| crystal | symmetry | system | theory | remark | Fermi-surface average of v_F [10⁵ m/s] |
|---|---|---|---|---|---|
| AgPt3 | Pm-3m | on the lattice of AgAl3 | LDA | doubtful | 3.778 |
| ZrN | P63/mmc | +1.5% biaxial strain in the (0001) plane | r2SCAN | doubtful | 4.679 |